Sr2NbO4 [I4/mmm], -1% uniaxial strain along [110] by r2SCAN meta-GGA (remark: without LO-TO splitting) => top zone-centre optical mode 639 1/cm
Ga2B4As3Bi3 [P3m1] by r2SCAN meta-GGA (remark: without LO-TO splitting) => top zone-centre optical mode 640 1/cm
PbBrI [P2_1/m, No. 11], ε_biax = +2% in the (100) plane by r²SCAN+rVV10 (remark: without LO-TO splitting) => top zone-centre optical mode 118 1/cm
Cu3Au-type Pt3Cd by HSE06 hybrid DFT (remark: without LO-TO splitting) => top zone-centre optical mode 190 1/cm